Simulation summary

free-standing (011) slab of monoclinic (P21/c) ZrO<sub>2</sub> with 8 cation layers, no adsorbates by r2SCAN on r2SCAN+rVV10 geometries (remark: not checked against measurements) → specific surface energy (mean of both faces) 1.59 J/m^2, E<sub>rel</sub> (reference: bulk monoclinic P21/c) 470.3 meV per cation, size of the vacuum-level shift from one face to the other 0.00 eV
free-standing HfO<sub>2</sub> slab (parent phase: polar orthorhombic Pca21, orientation: (101), cation layers: 8), ε<sub>biaxial</sub> = +3%, 1 OH⁻(ads) on P+ and 1 H⁺(ads) on P− per cell of area 39 Å², polar axis ∥ [001] by PBEsol on r2SCAN+rVV10 geometries (remark: not checked against measurements) → specific surface energy (mean of both faces, relative to the equally strained crystal and free H2O at 0 K) 1.22 J/m^2, energy relative to the bulk monoclinic (P21/c) phase without strain and free H2O at 0 K 490.7 meV per cation, energy of the corresponding bulk at the same strain with respect to unstrained monoclinic (P21/c) bulk 124.1 meV per cation, reaction energy relative to the bare film per pair of charges added to the surfaces, with uptake of H<sub>2</sub>O (negative if favorable) -2.549 eV
free-standing (011) slab of monoclinic (P21/c) Hf<sub>0.5</sub>Zr<sub>0.5</sub>O<sub>2</sub> with 8 cation layers, alternating planes of hafnium and zirconium, subjected to a biaxial strain of +1.5%, pristine surfaces by LDA on r2SCAN+rVV10 geometries (remark: not checked against measurements) → specific surface energy (mean of both faces, relative to the equally strained crystal) 1.69 J/m^2, energy with respect to strain-free monoclinic bulk (P21/c) 540.3 meV per cation, energy of the corresponding bulk at the same strain with respect to unstrained monoclinic (P21/c) bulk 31.0 meV per cation, size of the vacuum-level shift from one face to the other 0.03 eV